Calculated properties

Crystal, Space group, System, experiment, Theory, Remark, Result
Li₃FeN₂, No. 72, "[001], [100] shear strain component = +5.4%", -, PBE, -, magnetic moment per atom 0.16 μB/atom
Ru₃Ni₃P₄, No. 25, "ε_[001] = -1.6%, uniaxial", -, PBE, -, longest P–X distance (X = first-shell neighbor) 2.607 Å; average lateral strain 0.650 %
SrPbTi₂O₆, No. 25, cell parameters taken from SrPbZr₂O₆, Pb0.5Sr0.5TiO3 (alloy): optical gap 3.55 eV (film), PBE, -, calculated VBM–CBM gap 1.81 eV
Ta₂Nb₂CuAgAl₁₀, No. 139, under biaxial strain of +3% in the (001) plane, -, PBE, -, out-of-plane strain ε_⊥ for the (001) orientation -2.104 %
ZrCrN₂, No. 187, -, -, HSE06, -, largest atomic spin magnetic moment 2.923 μ_B
Al₆P₅N, No. 157, under biaxial strain of +1.2% in the (0001) plane, -, GFN1-xTB (tight binding), -, volume per atom 20.2 Å3/atom
beta-Ag₂Te, -, "-4.5% biaxial strain parallel to (010), zero out-of-plane strain", -, MACE-MPA-0 (machine-learned potential), -, strain-induced change in total energy 42.24 meV per atom; average of the two in-plane principal stresses (tension taken as positive) -7.347 GPa
TaWMoS6, -, "sheet, -1.2% biaxial strain in its plane", -, PBEsol, without LO-TO splitting, ω_max(Γ) 434 cm-1
corundum-type Ti₂O₃, No. 167, under biaxial strain of +2% in the (0001) plane, -, PBEsol, doubtful, average DOS within approximately ±0.2 eV of the Fermi level 0.348 states/eV per atom
Ge₃Si₅, No. 25, under biaxial strain of +3% in the (001) plane, -, PBEsol, -, lowest q = 0 optical phonon frequency ν_opt (minus sign if imaginary) 79.69 cm-1
polar orthorhombic ZrO₂, -, "+1% biaxial strain parallel to (001), zero out-of-plane strain", -, PBEsol, doubtful, m_e* 1.87 m₀
Ca₃Ga₂O₅Cl₂, No. 139, "ε_[110] = -2%, uniaxial", -, PBE+D3(BJ), -, average lateral strain 0.656 %